| compound | space group | functional | result |
|---|---|---|---|
| CsK2Bi | Fm-3m | r2SCAN | atomic volume 42.5 Å³ per atom |
| Ga$_{5}$ScN$_{6}$ | P$\bar{4}$m2 | r2SCAN | electron band mass 0.21 m₀ |
| MgGa2Se4 | I-4 | PET-MAD-S 1.6 (machine-learned potential) | B$_{0}$ 37 GPa |
| Zn$_{3}$NiIr$_{2}$Ti$_{3}$ | P$\bar{6}$2m | optPBE-vdW | E$_{form}$ -0.54 eV per atom |